DFT results

DFT-r2SCAN run on an O vacancy with added N near the interface of amorphous HfO2 on amorphous InGa3Zn2O8, 1.4 Å into the amorphous InGa3Zn2O8 from interface 1 (remark: one site in one model; a metastable level in HSE06; the glass itself may hold the carrier; the same calculation in HSE06 missed its lab check) finished: (0/-1) charge transition level above the VBM of amorphous InGa₃Zn₂O₈ = 1.18 eV
HISS run on substitutional N on an O site near the amorphous Al₂O₃/amorphous InGa₃Zn₂O₈ interface, 0.2 Å into the amorphous InGa3Zn2O8 from interface 1 (remark: one site in one model; a metastable level in HSE06; the glass itself may hold the carrier; includes a wider rearrangement of the stack; the same calculation in HSE06 missed its lab check) finished: (+2/+1) charge transition level above the VBM of amorphous InGa₃Zn₂O₈ = 3.01 eV